{"formula": "CuAlTe2", "sg": "I-42d", "xc": "PET-OMAD-S (machine-learned potential)", "elastic stiffness c44 [GPa]": 29.75, "ω_max(Γ) of the simulation cell [cm^-1]": 311.1, "Hill-averaged Poisson ratio": 0.332, "polycrystalline longitudinal sound velocity [km s⁻¹]": 3.988, "shear sound speed (polycrystalline) [km s⁻¹]": 2.000, "Debye temperature from elastic constants [K]": 222.7, "expt.": "Debye temperature 303 K (chalcopyrite)"}
{"formula": "ZrSc4Mg", "sg": "P4/mmm, No. 123", "xc": "MACE-MPA-0 (machine-learned potential)", "elastic stiffness c44 [GPa]": 50.28, "Hill-averaged Poisson ratio": 0.246, "polycrystalline longitudinal sound velocity [km s⁻¹]": 5.038, "shear sound speed (polycrystalline) [km s⁻¹]": 2.923, "Debye temperature from elastic constants [K]": 334.6}
{"formula": "InKGe", "sg": "P-6m2, No. 187", "xc": "MACE-MPA-0 (machine-learned potential)", "elastic stiffness c44 [GPa]": 8.81, "Hill-averaged Poisson ratio": 0.275, "polycrystalline longitudinal sound velocity [km s⁻¹]": 3.367, "shear sound speed (polycrystalline) [km s⁻¹]": 1.877, "Debye temperature from elastic constants [K]": 193.4}
{"formula": "HgMg3S4", "sg": "P-43m, No. 215", "xc": "vdW-DF-cx", "elastic stiffness c44 [GPa]": 24.94, "Hill-averaged Poisson ratio": 0.364, "polycrystalline longitudinal sound velocity [km s⁻¹]": 4.708, "shear sound speed (polycrystalline) [km s⁻¹]": 2.179, "Debye temperature from elastic constants [K]": 253.8}
{"formula": "In2AgSbTe2", "sg": "I-4m2, No. 119", "xc": "PET-OMAD-S (machine-learned potential)", "elastic stiffness c44 [GPa]": 22.05, "Hill-averaged Poisson ratio": 0.313, "polycrystalline longitudinal sound velocity [km s⁻¹]": 3.211, "shear sound speed (polycrystalline) [km s⁻¹]": 1.676, "Debye temperature from elastic constants [K]": 172.9}
{"formula": "calcium magnesium silicide", "sg": "P63mc, No. 186", "xc": "PET-OMAD-S (machine-learned potential)", "elastic stiffness c44 [GPa]": 46.49, "Hill-averaged Poisson ratio": 0.176, "polycrystalline longitudinal sound velocity [km s⁻¹]": 6.530, "shear sound speed (polycrystalline) [km s⁻¹]": 4.095, "Debye temperature from elastic constants [K]": 477.7}
{"formula": "Zn3Ga4Ba", "sg": "P4/mmm, No. 123", "xc": "PET-OMat-S (machine-learned potential)", "elastic stiffness c44 [GPa]": 21.55, "Hill-averaged Poisson ratio": 0.294, "polycrystalline longitudinal sound velocity [km s⁻¹]": 3.533, "shear sound speed (polycrystalline) [km s⁻¹]": 1.907, "Debye temperature from elastic constants [K]": 228.4}
{"formula": "NiNa2Sr2O2Se2", "sg": "I4/mmm, No. 139", "xc": "PET-OMat-S (machine-learned potential)", "elastic stiffness c44 [GPa]": 31.92, "Hill-averaged Poisson ratio": 0.249, "polycrystalline longitudinal sound velocity [km s⁻¹]": 4.736, "shear sound speed (polycrystalline) [km s⁻¹]": 2.739, "Debye temperature from elastic constants [K]": 335.7}
{"formula": "Ru3Ti", "sg": "P63/mmc, No. 194", "xc": "MACE-MPA-0 (machine-learned potential)", "elastic stiffness c44 [GPa]": 59.31, "Hill-averaged Poisson ratio": 0.377, "polycrystalline longitudinal sound velocity [km s⁻¹]": 5.680, "shear sound speed (polycrystalline) [km s⁻¹]": 2.526, "Debye temperature from elastic constants [K]": 350.5}
{"formula": "PtAgCu", "sg": "P3m1", "xc": "EAM (force field)", "elastic stiffness c44 [GPa]": 40.29, "Hill-averaged Poisson ratio": 0.346, "polycrystalline longitudinal sound velocity [km s⁻¹]": 3.901, "shear sound speed (polycrystalline) [km s⁻¹]": 1.894, "Debye temperature from elastic constants [K]": 260.6}
{"formula": "Al4BAs5", "sg": "R3m", "xc": "GFN1-xTB (tight binding)", "elastic stiffness c44 [GPa]": 21.74, "Hill-averaged Poisson ratio": 0.346, "Vickers hardness HV from an empirical formula [GPa]": 4.119, "polycrystalline longitudinal sound velocity [km s⁻¹]": 5.316, "shear sound speed (polycrystalline) [km s⁻¹]": 2.579, "Debye temperature from elastic constants [K]": 318.0}
{"formula": "TiNbMoRu", "sg": "F-43m", "xc": "DFT-HSE06", "elastic stiffness c44 [GPa]": 78.16, "Hill-averaged Poisson ratio": 0.308, "polycrystalline longitudinal sound velocity [km s⁻¹]": 6.374, "shear sound speed (polycrystalline) [km s⁻¹]": 3.355, "Debye temperature from elastic constants [K]": 449.4}
{"formula": "TiWS2Se2", "sg": "P-6m2, No. 187", "xc": "HSE06+D3(BJ)", "elastic stiffness c44 [GPa]": 18.34, "Hill-averaged Poisson ratio": 0.241}
{"formula": "AlMgCu6", "sg": "P-6m2, No. 187", "xc": "DFT-PBEsol", "elastic stiffness c44 [GPa]": 44.05, "Hill-averaged Poisson ratio": 0.339, "polycrystalline longitudinal sound velocity [km s⁻¹]": 5.199, "shear sound speed (polycrystalline) [km s⁻¹]": 2.566, "Debye temperature from elastic constants [K]": 371.3}
{"formula": "AlCs2Cl5", "sg": "I4mm, No. 107", "xc": "PET-OMAD-S (machine-learned potential)", "elastic stiffness c44 [GPa]": 7.08, "Hill-averaged Poisson ratio": 0.297, "polycrystalline longitudinal sound velocity [km s⁻¹]": 2.476, "shear sound speed (polycrystalline) [km s⁻¹]": 1.331, "Debye temperature from elastic constants [K]": 137.8}
{"formula": "AlGa4PAs4", "sg": "R3m, No. 160", "xc": "PET-OMat-S+D3(BJ) (machine-learned potential)", "elastic stiffness c44 [GPa]": 35.68, "Hill-averaged Poisson ratio": 0.256, "Vickers hardness HV from an empirical formula [GPa]": 6.153, "polycrystalline longitudinal sound velocity [km s⁻¹]": 5.125, "shear sound speed (polycrystalline) [km s⁻¹]": 2.936, "Debye temperature from elastic constants [K]": 344.7}
{"formula": "Al2Zr3Sc", "sg": "P-4m2, No. 115", "xc": "MACE-MPA-0 (machine-learned potential)", "elastic stiffness c44 [GPa]": 3.62, "Hill-averaged Poisson ratio": 0.419}
{"formula": "Pt9Mn2Hf", "sg": "P-3m1, No. 164", "xc": "PET-OMat-S (machine-learned potential)", "elastic stiffness c44 [GPa]": 66.70, "Hill-averaged Poisson ratio": 0.338, "polycrystalline longitudinal sound velocity [km s⁻¹]": 4.106, "shear sound speed (polycrystalline) [km s⁻¹]": 2.032, "Debye temperature from elastic constants [K]": 271.9}
{"formula": "MgNi2IrB", "sg": "P4/mmm, No. 123", "xc": "PET-OMat-S (machine-learned potential)", "elastic stiffness c44 [GPa]": 64.69, "Hill-averaged Poisson ratio": 0.292, "polycrystalline longitudinal sound velocity [km s⁻¹]": 5.583, "shear sound speed (polycrystalline) [km s⁻¹]": 3.028, "Debye temperature from elastic constants [K]": 435.5}
{"formula": "RhW3", "sg": "Pm-3m, No. 221", "xc": "DFT-PBEsol", "elastic stiffness c44 [GPa]": 148.2, "Drude ħω_p (rms average over x, y and z) [eV]": 8.079, "direction-averaged resistivity scaling figure of merit (ρ0λ) [10⁻¹⁶ Ω m²]": 4.820, "Hill-averaged Poisson ratio": 0.362, "polycrystalline longitudinal sound velocity [km s⁻¹]": 4.937, "shear sound speed (polycrystalline) [km s⁻¹]": 2.293}
{"formula": "ZnLiKO2", "sg": "P3m1, No. 156", "xc": "PET-OMAD-S (machine-learned potential)", "elastic stiffness c44 [GPa]": 42.00, "Hill-averaged Poisson ratio": 0.248, "polycrystalline longitudinal sound velocity [km s⁻¹]": 5.843, "shear sound speed (polycrystalline) [km s⁻¹]": 3.384, "Debye temperature from elastic constants [K]": 482.4}
{"formula": "HgCd4S5", "sg": "I-4m2, No. 119", "xc": "Stillinger-Weber (force field)", "elastic stiffness c44 [GPa]": 42.43, "Hill-averaged Poisson ratio": 0.249, "polycrystalline longitudinal sound velocity [km s⁻¹]": 4.566, "shear sound speed (polycrystalline) [km s⁻¹]": 2.640, "Debye temperature from elastic constants [K]": 298.8}
{"formula": "TiAg3NaS4", "sg": "P-43m, No. 215", "xc": "DFT-PBEsol", "elastic stiffness c44 [GPa]": 9.36, "Hill-averaged Poisson ratio": 0.353, "polycrystalline longitudinal sound velocity [km s⁻¹]": 3.748, "shear sound speed (polycrystalline) [km s⁻¹]": 1.786, "Debye temperature from elastic constants [K]": 209.7}
{"formula": "In2PdLi", "sg": "Fm-3m, No. 225", "xc": "DFT-PBEsol", "elastic stiffness c44 [GPa]": 59.00, "Hill-averaged Poisson ratio": 0.327, "polycrystalline longitudinal sound velocity [km s⁻¹]": 3.908, "shear sound speed (polycrystalline) [km s⁻¹]": 1.979, "Debye temperature from elastic constants [K]": 255.5}